Simulation summary

According to r2SCAN, the (10-10) surface plane of hexagonal Co6Si2B in P-62m has an electron work function of 4.78 eV.
According to r2SCAN, the (110) surface plane of monoclinic La3Si2O in C2/c has an electron work function of 1.90 eV.
At the r2SCAN+rVV10 level, the (010) surface plane of orthorhombic Au4InSb3 in Cmmm shows an electron work function of 4.65 eV.
At the r2SCAN level, the (11-1) surface plane of monoclinic Cr5S8 in C2/m shows an electron work function of 5.65 eV.